Formula	Symmetry	System	measured	Method	Result
ordered Al₀.₅Ga₀.₅VO₄	C2/m, monoclinic	-	-	HSE06+BSE	lowest direct exciton binding energy 1.144 eV; spectral position of the lowest-energy bright exciton 3.741 eV; BSE refractive index at 589 nm 2.146
Mo₂BaK₂O₈	R3̄m, rhombohedral	under uniaxial strain of -2% in the [11̄00] direction	-	HSE06+BSE	lowest direct exciton binding energy 2.597 eV; spectral position of the lowest-energy bright exciton 3.744 eV; BSE refractive index at 589 nm 1.848
HfBaAs₂O₈	C2/m, monoclinic	in the unit cell of BaHfP₂O₈	-	G0W0+BSE	lowest direct exciton binding energy 1.389 eV; spectral position of the lowest-energy bright exciton 5.852 eV; BSE refractive index at 589 nm 1.777
ordered Sr₀.₅Ca₀.₅W₀.₅Mo₀.₅O₄	I4̄, tetragonal	-	-	HSE06+BSE	lowest direct exciton binding energy 1.867 eV; spectral position of the lowest-energy bright exciton 3.957 eV; BSE refractive index at 589 nm 2.015
Rb₂CsCl₃	P3̄m1, trigonal	-	-	HSE06+BSE	lowest direct exciton binding energy 1.117 eV; spectral position of the lowest-energy bright exciton 5.051 eV; BSE refractive index at 589 nm 1.702
MgRb₂C₂O₆	R3̄m, rhombohedral	-	-	HSE06+BSE	lowest direct exciton binding energy 2.624 eV; BSE refractive index at 589 nm 1.677
PbCl2	P21/m	+0.5% biaxial strain in the (100) plane	unstrained PbCl2 (Pnma): refractive index = 2.217 (293 K)	HSE06+BSE	lowest direct exciton binding energy 0.596 eV; BSE refractive index at 589 nm 2.374
trigonal ZrLi₂F₆	-	-	-	HSE06+BSE	lowest direct exciton binding energy 3.251 eV; spectral position of the lowest-energy bright exciton 6.483 eV; BSE refractive index at 589 nm 1.594
CsPbInCl6	P312	-	-	HSE06+BSE	lowest direct exciton binding energy 1.328 eV; spectral position of the lowest-energy bright exciton 3.441 eV; BSE refractive index at 589 nm 1.895
H₅NBr₂	Imm2, orthorhombic	in the unit cell of H₅NCl₂	-	HSE06+BSE	lowest direct exciton binding energy 0.928 eV; spectral position of the lowest-energy bright exciton 5.072 eV; BSE refractive index at 589 nm 1.910
MgO2	Pnnm	-	-	HSE06+BSE	lowest direct exciton binding energy 2.822 eV; BSE refractive index at 589 nm 1.715
ordered ScTa₀.₅Nb₀.₅O₄	P1̄, triclinic	-	-	HSE06+BSE	lowest direct exciton binding energy 0.462 eV; BSE refractive index at 589 nm 2.317
Ba2TiGeO6	Fm-3m	on the lattice of Sr2TiGeO6	-	HSE06+BSE	lowest direct exciton binding energy 0.690 eV; BSE refractive index at 589 nm 2.344
double perovskite Sr2AlTaO6	Fm-3m	-	-	HSE06+BSE	lowest direct exciton binding energy 0.732 eV; BSE refractive index at 589 nm 2.124
BiSr₂SbO₆	R3̄, rhombohedral	-	-	G0W0+BSE	lowest direct exciton binding energy 0.459 eV; spectral position of the lowest-energy bright exciton 3.670 eV; BSE refractive index at 589 nm 2.284
h-BN	-	pressure: 2 GPa	BN (3-coordinated, P63/mmc) at ambient pressure: refractive index = 1.952 (at 589 nm, mean over crystal directions); BN (hexagonal, P63/mmc) at ambient pressure: exciton binding energy = 150 meV (approximate)	HSE06+BSE	lowest direct exciton binding energy 0.676 eV; spectral position of the lowest-energy bright exciton 5.274 eV; BSE refractive index at 589 nm 2.208